Computed values

r2SCAN meta-GGA gives orthorhombic AsCaPSi (I2<sub>1</sub>2<sub>1</sub>2<sub>1</sub>, no. 24) a theoretical smallest direct gap of 1.802 eV.

DFT-LDA predicts that Ba4SSe3 (P4/mmm) has a Debye temperature (elastic) of 229.8 K.

SevenNet-0 (machine-learned potential) gives CHf<sub>2</sub>In MAX phase a cell volume per atom of 18 Å^3/atom.

r2SCAN+rVV10+SOC predicts that orthorhombic Pb<sub>4</sub>S<sub>3</sub>Se<sub>2</sub>Sr (Immm, no. 71) has a ΔH<sub>f</sub> of -1.0 eV/atom.